First-principles data

## CsOsOBr4 [C2/m]
DFT-HSE06 results
calculated direct band gap: 0.32 eV

## NiBaH6 [R-3m]
DFT-r2SCAN results
calculated direct band gap: 2.87 eV

## C16H14Br2N2O2 [P2_1/c]
DFT-HSE06 results
calculated direct band gap: 4.47 eV
calculated SOC-corrected band gap: 4.47 eV

## SiSe (silicon monoselenide) [C2]
DFT-HSE06 results
calculated direct band gap: 0.72 eV
calculated SOC-corrected band gap: 0.36 eV
calculated min. direct gap (incl. SOC): 0.72 eV

## Tl2CsBS3 [P2_1/m]
DFT-HSE06 results
calculated direct band gap: 2.53 eV
calculated SOC-corrected band gap: 2.29 eV
calculated min. direct gap (incl. SOC): 2.31 eV

## Be2Te7Cl6 [Pnnm]
DFT-HSE06 results
calculated direct band gap: 2.14 eV
calculated SOC-corrected band gap: 1.59 eV
calculated min. direct gap (incl. SOC): 1.97 eV

## C14H12O5S [P-1]
DFT-HSE06 results
calculated direct band gap: 4.01 eV
calculated SOC-corrected band gap: 4.01 eV

## Au2CaGeSe2S2 [C2]
DFT-HSE06 results
calculated direct band gap: 1.95 eV
calculated SOC-corrected band gap: 1.64 eV
calculated min. direct gap (incl. SOC): 1.89 eV

## NpAc3K3O8 [R-3m]
DFT-r2SCAN results
calculated direct band gap: 1.30 eV
calculated SOC-corrected band gap: 1.13 eV

## ordered FrI0.4Cl0.6 [C2/m]
r2SCAN+rVV10 results
calculated direct band gap: 4.15 eV
calculated SOC-corrected band gap: 3.87 eV
calculated min. direct gap (incl. SOC): 3.87 eV

## PuMn3Na2S6 [C2/m]
DFT-HSE06 results
calculated direct band gap: 1.17 eV

## Rb2TlTaS4 [I-4]
r2SCAN+rVV10 results
calculated direct band gap: 2.20 eV
calculated SOC-corrected band gap: 1.95 eV

## CdF2·2H2O [C2/m]
DFT-HSE06 results
calculated direct band gap: 6.06 eV
calculated SOC-corrected band gap: 5.90 eV

## C18H10S2 [P2_1/c]
DFT-HSE06 results
calculated direct band gap: 2.63 eV
calculated SOC-corrected band gap: 2.63 eV

## VLaCa2N4 [Pmn2_1]
DFT-r2SCAN results
calculated direct band gap: 2.12 eV

## NbZrO4 [P2_1/c]
DFT-HSE06 results
calculated direct band gap: 1.41 eV